Task: estimate the PBE+D3(BJ) result for Cl substituting for S in Janus PtSSe (P3m1) (11.1% Cl).
Answer: lattice constant a 3.681 Å, lattice constant c 4.797 Å, mean distance from the doped site to its 3 nearest neighbours 2.588 Å and change in volume per atom 1.993 %